DFT results

Formula	Space group	System	Theory	Remark	Result
Na2AgZn2TaO6	C2/m	(11-1) surface	DFT-r2SCAN	-	E_surf 0.69 J m⁻²
Ti3Se2S2	C2/m	(101) surface	DFT-r2SCAN	-	r2SCAN-calculated energy of nondissociative adsorption of NH₃ -1.02 eV
CsRbAg	R3m	-	r2SCAN+rVV10	the magnetic order is undecided	largest local moment 0.03 μ_B; magnetisation μ_0M 0.03 T; abs(P(E_F)) 2 %
YAgGe₂Se₄	Fmm2	-	DFT-r2SCAN	-	largest principal effective mass of holes 4.28 m₀; energy separation between the highest and second-highest valence bands at the VBM k-point 0.33 eV; smallest energy separation to the next band among states near the valence band maximum 0.03 eV; abs(E_v↑ − E_v↓) 0.00 eV
NaTaW2N4	P63/mmc	-	r2SCAN+rVV10	-	calculated band gap E_g 0.00 eV
ordered GaSe₀.₇₅S₀.₂₅	P6₃mc	-	r2SCAN+rVV10	-	G-modulus 20 GPa; E-modulus 51 GPa
Mn₂Co₃Si	Cmmm	-	DFT-r2SCAN	-	formation energy -0.33 eV/atom
Y₃GaO₆	Cmc2₁	(221) surface	DFT-r2SCAN	may be polar	E_surf 1.26 J m⁻²
HoErB₈	Cmmm	(221) surface	r2SCAN+rVV10	-	work function Φ 3.83 eV
CuSbTe	I4₁md	-	DFT-r2SCAN	-	magnetic moment per atom 0.00 μB per atom
Rb₅Mn₂O₈(O₂)₂	C2/m	-	DFT-r2SCAN	-	average volume per atom 18.3 Å³/atom
Fe2O3	Pna21	ion: O, by: vacancy, directions: 1	r2SCAN+U (on a learned potential's structures, which DFT didn't relax again where its forces were small, with any size correction from that potential's own relaxations)	here with no correction for the supercell's size	E_m(V_O) along the lowest-barrier path 1.11 eV